At the r2SCAN level, Ba2InF7 (P21/c, No. 14) shows an enthalpy of formation of -3.69 eV per atom. At the r2SCAN level, Sc4BN5 (P21, No. 4) shows an enthalpy of formation of -1.92 eV per atom. At the r2SCAN+U level, ZnSc2CrO6 (P21/c) shows an enthalpy of formation of -2.88 eV per atom. At the r2SCAN level, MgSc2ON2 (P21/m, No. 11) shows an enthalpy of formation of -2.36 eV per atom. According to r2SCAN+rVV10, Bi2IrO7 (C2/m, No. 12) has an enthalpy of formation of -0.99 eV per atom. According to r2SCAN, Mg3Ga2O4 (Pm, No. 6) has an enthalpy of formation of -2.32 eV per atom. At the r2SCAN+U level, Li2CuVO4 (Imma, No. 74) shows an enthalpy of formation of -1.98 eV per atom. According to r2SCAN, SrFeAsO (Cmc21) has an enthalpy of formation of -1.48 eV per atom. At the r2SCAN+rVV10 level, aluminium sulphide (P63mc, No. 186) (no spin) shows an enthalpy of formation of -1.24 eV per atom. Measurements on Al2S3 (P61) find a formation enthalpy of -724 kJ/mol (single crystal, 298 K). At the r2SCAN+rVV10 level, Sc2SbTe5 (P-3m1, No. 164) shows an enthalpy of formation of -0.90 eV per atom. At the r2SCAN level, Sc4Si (P-1, No. 2) shows an enthalpy of formation of -0.38 eV per atom. According to r2SCAN+rVV10, MgMn2Te3 (I4/mmm, No. 139) has an enthalpy of formation of -0.60 eV per atom. At the r2SCAN+U level, Na3FeMo2O9 (R3m, No. 160) shows an enthalpy of formation of -2.02 eV per atom. At the r2SCAN level, TiGaSn (Cmmm, No. 65) (no spin) shows an enthalpy of formation of -0.09 eV per atom. At the r2SCAN level, Ge2NbO6 (P21/c, No. 14) shows an enthalpy of formation of -2.10 eV per atom. According to r2SCAN+U, NaMo2O4 (C2/c) has an enthalpy of formation of -1.97 eV per atom. According to r2SCAN, ZrMn2FeIr4Ga2 (P4/mmm) has an enthalpy of formation of -0.45 eV per atom. According to r2SCAN+rVV10, Bi2GaSnTe6 (P-3m1, No. 164) has an enthalpy of formation of -0.25 eV per atom. At the r2SCAN+rVV10 level, NbNi2As3 (P63/mmc) shows an enthalpy of formation of -0.48 eV per atom. At the r2SCAN level, Cu3TaSe3S (R3m) shows an enthalpy of formation of -0.63 eV per atom. According to r2SCAN+U, ZrTi2O5 (P2/c, No. 13) has an enthalpy of formation of -3.37 eV per atom. At the r2SCAN level, AcZr5Ga3 (P6/mmm, No. 191) shows an enthalpy of formation of -0.19 eV per atom. At the r2SCAN+rVV10 level, TaNF2 (P21/c, No. 14) shows an enthalpy of formation of -2.62 eV per atom. At the r2SCAN level, Ti3Nb2Mn5 (R-3m, No. 166) shows an enthalpy of formation of -0.07 eV per atom. At the r2SCAN level, Tm4Se3S3 (I213, No. 199) shows an enthalpy of formation of -2.27 eV per atom. At the r2SCAN+rVV10 level, Si2CO6 (I41/amd) shows an enthalpy of formation of -2.48 eV per atom. According to r2SCAN, V3Mn6AlSi2 (Immm) has an enthalpy of formation of -0.36 eV per atom. At the r2SCAN+rVV10 level, Sb2SiTe5 (P-1, No. 2) shows an enthalpy of formation of -0.01 eV per atom. According to r2SCAN, CaCoC (P42/mmc, No. 131) has an enthalpy of formation of 0.13 eV per atom. At the r2SCAN+U level, MoO2 (Pbcn) shows an enthalpy of formation of -2.00 eV per atom. When MoO2 (P21/c) is measured, the formation enthalpy is -588.9 kJ/mol (298 K). At the r2SCAN level, Sr2Fe2Rh3B4 (Fmmm, No. 69) shows an enthalpy of formation of -0.34 eV per atom. At the r2SCAN+rVV10 level, FeSc2RuTe6 (F222, No. 22) shows an enthalpy of formation of -0.64 eV per atom.